Calculated properties

* a-Al2Zn2O5/GaN heterojunction: r2SCAN with hybrid band edges (remark: a learned potential made the glass) hole barrier 1.17 eV